elementary step Si₂H₆* → SiH₃SiH₂* + H* on (CH₃)₃CN-covered Mo(110) with 2.9 preadsorbed (CH₃)₃CN per nm², surface cell area 1.75 nm² by harmonic transition-state theory on optB88-vdW//rev-vdW-DF2 (remark: the same calculation in rev-vdW-DF2 missed its lab check on clean surfaces' barriers; an adsorbed state may be short-lived; the saddle is mainly another motion than the bond's breaking) -> common logarithm of the rate constant of the back reaction in s⁻¹ per site, at 300 °C and unit coverages -11.0